Simulation summary

Task: estimate the r2SCAN meta-GGA result for the fcc Cu(111) / Ti-terminated Mn5Si3-type Ti5Si3(10-10) junction (lower crystal first, 20:3 ratio of surface cells, max. strain 1.8%, 3° between close-packed directions of adjacent crystals) (remark: an idealized interface).
Answer: vertical spacing between the top Cu plane and the bottom Ti5Si3 plane 2.17 Å, minimum Cu–Si distance across the lower Cu/upper Ti5Si3 interface 2.42 Å and minimum Cu–Ti distance across the lower Cu/upper Ti5Si3 interface 2.41 Å

Task: estimate the transition-state theory on rev-vdW-DF2//r2SCAN+rVV10 result for the reaction [C5H14NSi]* + Ru(EtCp)(NC4H4) → EtCp* + [C5H14NSi]Ru(NC4H4)* (Ru(EtCp)(NC4H4) = (ethylcyclopentadienyl)(pyrrolyl)ruthenium) at a full inhibitor layer of (dimethylamino)trimethylsilane (bound by SiMe3(NMe2) → SiC5H14N* + ½ H2; 1.9 per nm²) on bare Ru(0001) (1.57 nm² cell, gas at 10 Pa) (remark: not checked against measurements; from a constrained structure, not a true saddle; the final products' energy is unknown; with estimated vibrations).
Answer: log10(net TOF / s⁻¹) at 150 °C, without competing reactions -53.4, log10(net TOF / s⁻¹) at 250 °C, without competing reactions -43.3 and log10(net TOF / s⁻¹) at 350 °C, without competing reactions -36.4

Task: estimate the RPA@PBEsol//r2SCAN+rVV10 result for HBr on mono-H-terminated Si(100)-(2×1), both dimer atoms carrying one H each (adsorbed as the whole molecule, 0.85 per square nanometre) (remark: not checked against measurements).
Answer: E_ad (negative values indicate attraction to the surface) -0.11 eV

Task: estimate the r2SCAN meta-GGA result for O vacancy decorated with 2 F atoms near the amorphous Al2O3/amorphous InGaZnO4 interface (z = 1.5 Å into amorphous InGaZnO4, with z = 0 at interface 1) (remark: one site in one model; a nearby site is lower; a lower state of another sort isn't counted; a lower structure may be missing; not checked against measurements).
Answer: binding energy relative to 2 separated F interstitials 6.3 Å deep in amorphous InGaZnO4 (positive for binding), with the Fermi level at the a-InGaZnO4 VBM 0.67 eV and energy gained by binding 2 separate interstitial F atoms from 6.3 Å into a-InGaZnO4 (positive if bound), E_F at the middle of the a-InGaZnO4 band gap 2.23 eV

Q: What does LAK on r2SCAN geometries give for InAs (F-43m) with C on 3.12% of the In sites (5.6×10²⁰ cm⁻³) (periodic array of neutral dopants, at the undoped r2SCAN+rVV10 lattice, no spin-orbit coupling) (remark: not checked against measurements; its carriers are neither clearly free nor bound)?
A: The shift of the valence band maximum on doping, referenced to the host atomic cores is -0.022 eV, the valence-band-edge spectral weight after doping is 94 % and the carbon character of the valence band edge is 0.4 %.

Q: What does ωB97M-V//ωB97X-D3(BJ) give for the gas-phase dissociation Ir(C5Me5)(CO)2⁺ → Ir(C5Me5)(CO) + CO⁺ (remark: not checked against measurements; a ground state's spin is unsure)?
A: The fragmentation energy at 0 K is 10.33 eV.

Q: What does RPBE//rev-vdW-DF2 give for the reaction MoCp(CO)2* → Mo(CO)2* + (Cp)* on Mo(111) (remark: DFT didn't follow the whole path)?
A: The E_TS − E_IS, with the adsorbed reactant as initial state is 1.01 eV.

Task: estimate the DFT (PBEsol) result for C_i migration in BN (boron nitride) (space group No. 216) (path: the lowest for long-range travel, charge 0) (remark: not checked against measurements).
Answer: E_m 1.63 eV

Task: estimate the r2SCAN meta-GGA result for wurtzite AlN with Zn on 16.7% of the cation sites and Ti on 16.7% of the cation sites ((0001) film at +2% biaxial strain, one quasi-random Al32Zn8Ti8N48 cell) (remark: the same calculation in HSE06 missed its lab check).
Answer: computed bandgap (counting any defect levels) 1.6 eV

Q: What does HSE06-D3(BJ)//r2SCAN+rVV10 give for the etch step (*O)2(*S)SiF + HCl(g) → (*O)2SiClF + *SH (HCl breaking the Si-S back bond; S in place of one of the site's O neighbours) on α-cristobalite SiO2(101) with 4.9 single silanols per nm² (1.63 nm² cell) (remark: not checked against measurements)?
A: The E_ads of the reactant (negative if bound) is -0.33 eV and the ΔE_rxn from isolated reactants to product is 0.64 eV.

Q: What does PBEsol + Boltzmann transport with a constant mean free path give for Zr3Pd4 (space group R-3) (r2SCAN structure) (remark: not checked against measurements)?
A: The Δρ_⊥/ρ_0 (orbital, averaged over three axes, Bλ = 100 T·nm) is 3.1 %, the Δρ_⊥/ρ_0 (orbital, averaged over three axes, Bλ = 1000 T·nm) is 67 %, the longitudinal orbital MR (three-axis average, field × mean free path = 100 T nm) is 1.7 % and the longitudinal orbital MR (three-axis average, field × mean free path = 1000 T nm) is 31 %.

Task: estimate the CCSD(T)//ωB97X-D3(BJ) result for the PBr2⁺ + H + 2e⁻ channel in electron ionization of gaseous PHBr2 (remark: not checked against measurements).
Answer: thermochemical threshold E_th(0 K) 11.47 eV

Q: What does r2SCAN meta-GGA give for a substrate-free layer, 0.4 nm thick, parallel to the (111) plane of ZrN (zirconium(III) nitride) (space group No. 225) (3 atomic layers, Zr-terminated on both sides, T = 300 K, transport along [10-1]) (remark: not checked against measurements; magnetic here, unlike the bulk, perhaps spuriously)?
A: The ballistic Landauer conductance per unit width at μ − E_F = -0.2 eV is 4.96 G₀/nm, the ballistic Landauer conductance per unit width at μ − E_F = -0.1 eV is 5.13 G₀/nm, the ballistic Landauer conductance per unit width at μ − E_F = +0.1 eV is 5.84 G₀/nm and the ballistic Landauer conductance per unit width at μ − E_F = +0.2 eV is 6.35 G₀/nm.

Q: What does r2SCAN meta-GGA give for the metal/barrier/metal stack of fcc Rh(111), 4 atomic planes of NaCl-structure TiN(001), and fcc Rh(111) (written from the bottom layer up, lattice-matched with 16:11:16 surface cells, strains up to 1.6%, close-packed rows misoriented by 4° at the lower interface and 4° at the upper, upper lead a twin of the lower) (remark: this method missed its lab check; an idealized interface; it has moments that may be an artifact)?
A: The work of adhesion between the TiN and the upper Rh is 2.12 J/m^2.

Q: What does HISS give for O_i defect in amorphous Ga-Zn oxide, cation ratio Ga:Zn = 2:1 (at a site where it rests at charge 0 as a peroxide ion, with O bonded to Zn at 1.94 Å, Ga at 2.20 Å, and O bonded to Ga at 1.90 Å, Zn at 2.00 Å) (remark: a learned potential made the glass; not checked against measurements, and a related check on crystals missed; a single hole may be bound too weakly; one site in one model)?
A: The (0/-) charge transition level below the CBM is 1.18 eV, the (-/2-) charge transition level below the CBM is 2.04 eV, the (0/-) charge transition level above the VBM is 3.05 eV and the (-/2-) charge transition level above the VBM is 2.19 eV.

Task: estimate the ωB97M-V/C-PCM//B3LYP-D4 result for the GeH3-H + HO2⁻ reaction (Ge–H oxidation in water) (concerted oxidation with 3 additional explicit waters, etchant concentration 1 mol L⁻¹) (remark: this method missed its lab check; probably too high, as this functional overestimates saddles with a long O-O bond; ωB97M-V's barriers for Ge and SiGe are far above those from measured etch rates).
Answer: free energy of activation ΔG_act (25 °C, max. rise from reactants or any prior minimum) 146.9 kJ mol⁻¹ and log₁₀(k_TST/s⁻¹) per bond (25 °C, [etchant] = 1 M) -12.9